When the B step (close-packed, with a triangular microfacet) on the (111) surface of CoSi2 (fluorite structure, unreconstructed, terrace ending in a whole Si-Co-Si layer, one layer high, from the vicinal (110) surface with terraces 4.3 Å wide, second lowest-energy edge termination in PBEsol at midway chemical potentials, whose least coordinated atom is Si with 3 neighbours, with 1 more Si atom per period than the crystal and its terraces would have) is calculated with PBEsol (remark: such dipoles came out smaller than the few measured ones), the step dipole moment per period (positive if it lowers the work function) is 0.103 D.

When an O atom (neighbours Ga at 1.89 Å (which has 5 O), In at 2.08 Å (6 O), In at 2.20 Å (6 O)) in low-density amorphous InGaZnO₄ (5.53 g/cm³) (pristine structure from quench run 1, 1 eV line broadening, absolute energy scale set by the measured peak of ZnO) is calculated with r²SCAN with half a core hole (remark: such values missed their lab check; a learned potential made the glass), the onset of the O K-edge absorption (where the cross-section reaches 0.25 Mb) is 531.10 eV, the centroid of the O K-edge absorption (over 528 to 548 eV) is 538.53 eV, the peak energy of the O K-edge absorption (1st of 4 peaks) is 533.0 eV, the peak energy of the O K-edge absorption (2nd of 4 peaks) is 534.6 eV, the peak energy of the O K-edge absorption (3rd of 4 peaks) is 540.1 eV and the peak energy of the O K-edge absorption (4th of 4 peaks) is 543.8 eV.

When silicon–hydrogen bond cleavage by the HF₂⁻ ion in water for silicon modeled as a SiH(SiH₃)₂-H cluster (no further explicit waters, etchant at 1 mol/L, associative path) is calculated with ωB97M-V/C-PCM//B3LYP-D4 (remark: this method missed its lab check; the change with temperature is unreliable; with so few waters the separated reactants lie too high, so the etchant seems too reactive), the log10 of the Eyring rate per bond in s⁻¹ (80 °C, 1 mol/L of etchant) is 0.5.

When wurtzite AlN with 25% Sc on the cation sublattice ((0001) film, εxx = εyy = -1%, single SQS cell (Al₃₆Sc₁₂N₄₈)) is calculated with HSE06 on r²SCAN+rVV10 geometries (remark: this method missed its lab check), the theoretical band gap (counting any defect levels) is 4.99 eV.